Compound	System	Functional	Remark	ΔE_uptake of the ligand [eV]
a-HfO₂ surface, F surface density 6.7 nm⁻²	reaction Hf(PMe3)* + PMe3(g) → Hf(PMe3)2* at a top Hf atom (originally bonded to 5 F and 1 O), 1.19 nm² cell	r2SCAN+rVV10	not checked against measurements; a state may be metastable; crowded by its periodic images; one patch of a glass that a learned potential made; the surface is metastable, as it has a lower form	-0.23
a-Al₂O₃ surface, F surface density 7.2 nm⁻²	reaction Al* + F* + Hhfac(g) → Al(hfac)* + HF(g) at a top Al atom (originally bonded to 2 O and 2 F), 1.11 nm² cell	RPBE//r2SCAN+rVV10	not checked against measurements; one patch of a glass that a learned potential made; the surface is metastable, as it has a lower form	0.30
α-AlF₃ (11-20) surface	reaction Al(acac)* + F* + Hacac(g) → Al(acac)2* + HF(g) at a top Al atom (originally bonded to 5 F), 1.39 nm² cell	r2SCAN+rVV10	not checked against measurements; a state may be metastable	-0.37